Computed values

[PET-OMAD-S (machine-learned potential)] Ti4VIn3 (I4/mmm), +2% uniaxial strain along [100]: V/N = 17.6 Å³/atom
[GGA-PBEsol] MgSnP2O8 (#12), +0.5% biaxial strain in the (010) plane: V/N = 11.5 Å³/atom
[DFT-LDA] Na2FeBr4 (#65), spins parallel: V/N = 25.8 Å³/atom
[PET-OMAD-S+D3(BJ) (machine-learned potential)] ordered InP0.5As0.5 (#115): V/N = 26.0 Å³/atom
[GFN1-xTB (tight binding)] B7NP6 (#119), +3% biaxial strain in the (001) plane: V/N = 11.5 Å³/atom
[GGA-PBEsol] MgFe2O3 (#71): V/N = 9.5 Å³/atom
[OFR2] MnPt2Ga (#225): V/N = 14.5 Å³/atom
[r²SCAN] InGa3Al2As2Sb4 (#1), +2% uniaxial strain along [010]: V/N = 28.1 Å³/atom
[GGA-PBEsol] Ni5Cu7 (P3m1), at 1.5 GPa: V/N = 10.8 Å³/atom
[EAM (force field)] Ti5Al (#65): V/N = 17.3 Å³/atom
[GGA-PBEsol] Hf2AgAs4 (#115): V/N = 19.0 Å³/atom
[DFT-LDA] CsMnBiCl6 (#149): V/N = 31.5 Å³/atom